one-shot HSE06 on r2SCAN+rVV10 orbitals and geometries predicts that a free-standing Hf0.5Zr0.5O2 slab (parent phase: tetragonal P42/nmc, orientation: (101), cation layers: 5) (Miller indices referred to a 3.6 × 3.6 × 5.2 Å cell, alternating Hf and Zr planes, 1 HCl adsorbed per 45 Å² cell on each surface) (remark: not checked against measurements; sensitive to the arrangement of H; the k-mesh can miss a band edge) has an electron affinity (from the bulk band edge, mean of both faces) of 2.81 eV.
r2SCAN+rVV10 gives a free-standing (111) slab of monoclinic (P21/c) HfO2 with 5 cation layers (each surface carrying 4 added HF per 49 Å²) (remark: not checked against measurements; sensitive to the arrangement of H; the k-mesh can miss a band edge) an electron affinity (from the bulk band edge, mean of both faces) of 3.29 eV.